Computed values

C₁₆H₂₆Cl₂N₂O₁₆ (P1̄) / r2SCAN+SOC / hole-band spin splitting: 0.00 meV / α (VB spin splitting): 0.00 eV Å / spin splitting Δ_CB: 0.00 meV / spin-splitting coefficient α_CB: 0.00 eV Å